Computed values

| Crystal | Symmetry | Case | Theory | Change in volume [%] |
|---|---|---|---|---|
| B2NP | P3m1, No. 156 | at a pressure of 4.5 GPa | DFT (r2SCAN) | -1.922 |